r2SCAN meta-GGA run on BeGa₂SiN₄ (I4̄2m, no. 121) finished: hole effective mass (harmonic mean over directions) = 0.560 m_0
HSE06 hybrid DFT run on MgTiTeO₆ (P312, no. 149) (remark: doubtful) finished: hole effective mass (harmonic mean over directions) = 2.468 m_0
r²SCAN+D3(BJ)-ATM run on Zn₇SeS₅Te (Cm, no. 8) finished: hole effective mass (harmonic mean over directions) = 0.400 m_0, Zn₇Se₆Te–Zn₇S₆Te mixing energy (Imm2 endmembers as reference) = 1.937 meV/atom
DFT (PBEsol) run on Cu2GaScS4 (I-42m) finished: hole effective mass (harmonic mean over directions) = 1.120 m_0, G_VRH = 16.20 GPa, Young's modulus E in the Hill approximation = 45.68 GPa, second-order elastic constant C11 = 101.7 GPa, second-order elastic constant C12 = 90.06 GPa
r2SCAN meta-GGA run on KInS₂ (P3m1, no. 156) (remark: doubtful) finished: hole effective mass (harmonic mean over directions) = 0.907 m_0
rVV10 run on KSnBrI₂ (P2₁/m, no. 11) finished: hole effective mass (harmonic mean over directions) = 1.056 m_0, G_VRH = 7.05 GPa, Young's modulus E in the Hill approximation = 18.07 GPa, VRH Poisson's ratio = 0.282
DFT (PBEsol) run on NaLiMgTe₂ (I4̄m2, no. 119) finished: hole effective mass (harmonic mean over directions) = 0.531 m_0
r²SCAN+rVV10 run on Cu2CdTiS2Se2 (Fmm2) (remark: doubtful) finished: hole effective mass (harmonic mean over directions) = 0.948 m_0
AM05 run on ordered Cs₀.₅Rb₀.₅NaS (P4mm, no. 99) finished: hole effective mass (harmonic mean over directions) = 1.327 m_0
AM05 run on HgBiSbF₈ (Cm, no. 8) finished: hole effective mass (harmonic mean over directions) = 2.010 m_0
DFT (PBEsol) run on Rb₂PdS₂ (Immm, no. 71) (remark: doubtful) finished: hole effective mass (harmonic mean over directions) = 1.419 m_0
r2SCAN meta-GGA run on RbGaSbH (P3m1, no. 156) finished: hole effective mass (harmonic mean over directions) = 0.132 m_0
r2SCAN meta-GGA run on Ga₂SSe₂ (Cm, no. 8) finished: hole effective mass (harmonic mean over directions) = 0.821 m_0
DFT-LDA run on ordered InAl₀.₅Ga₀.₅BAs₃ (P1, no. 1) finished: hole effective mass (harmonic mean over directions) = 0.099 m_0
DFT (PBEsol) run on ordered Cs₁.₅K₀.₅Mo₀.₅W₀.₅O₄ (P3m1, no. 156) (remark: doubtful) finished: hole effective mass (harmonic mean over directions) = 4.461 m_0
r2SCAN meta-GGA run on Au₂MgSiTe₄ (I4̄, no. 82) finished: hole effective mass (harmonic mean over directions) = 0.171 m_0